DFT results

| Crystal | Space group | Theory | Bulk modulus [GPa] |
|---|---|---|---|
| Hf3SiN4 | Pm-3m | GGA-PBEsol | 243 |
| AlCl3 | R-3c | GGA-PBEsol | 42 |